DFT results

MACE-MPA-0 (machine-learned potential) predicts that MnFeNi<sub>6</sub> (space group Fm-3m) has an energy of formation of -0.1 eV/atom. DFT-PBEsol gives SrAl2ZrO6 (space group R32) (at 16 GPa) a change in volume of -7.023 %. PBE+D3 predicts that GaInAsSb (space group R3m) has a calculated band gap of 0.0 eV. DFT-PBEsol gives HfW<sub>2</sub>VN<sub>2</sub> (space group P4mm) (4 GPa) a density of states within about 0.2 eV of the Fermi level of 0.407 states/eV per atom.